Calculated properties

At the r²SCAN+rVV10 level, HI adsorbed on clean Si(100)-(2×2), primitive cell, buckled dimers (coverage 0.85 per nm², reacted: split into I (on Si) and H (on Si), 1 I-H bond opened) (remark: this method missed its lab check; other products may be lower) shows an adsorption energy of the reacted state relative to the gas-phase molecule (negative if exothermic) of -3.05 eV. At the r²SCAN+rVV10 level, HfCp2Me2 adsorbed on dried amorphous SiO2, with strained, exposed Si and 1.4 free OH per nm² (coverage 0.69 per nm², reacted: split into HfC11H13 (on O) and CH3 (on Si), 1 Hf-C bond opened) (remark: this method missed its lab check; one small patch, and a learned potential made the glass; the surface is metastable, as it has a lower form; other products may be lower) shows an adsorption energy of the reacted state relative to the gas-phase molecule (negative if exothermic) of -4.17 eV.